First-principles data

Mo atom adsorbed on the (321) surface of bcc Mo, bulk-truncated surface, enlarged supercell with 144 sites by PBEsol (remark: not checked against measurements) => formation energy referenced to the bulk 0.51 eV
Ru(10-11) with adsorbed CCHC(C)O by rev-vdW-DF2 (remark: this method missed its lab check) => formation energy relative to CH4(g), H2O(g) and H2(g) 3.90 eV
Rh(211) with adsorbed CH2C(O)CHC(C)O by RPBE//rev-vdW-DF2 (remark: the same calculation in rev-vdW-DF2 missed its lab check) => formation energy relative to CH4(g), H2O(g) and H2(g) 7.57 eV
F_O defect in amorphous InGaZnO4, at an O site originally bonded to Ga at 1.88 Å, Zn at 2.06 Å, Ga at 2.15 Å, In at 2.18 Å, Fermi level at the conduction band minimum, against ½F2 and ½O2 by HSE06 (remark: a learned potential made the glass; not checked against measurements; one site in one model; may include the glass's own relaxation; in a larger cell the conduction band may take its electrons) => defect formation energy, q = -1 0.76 eV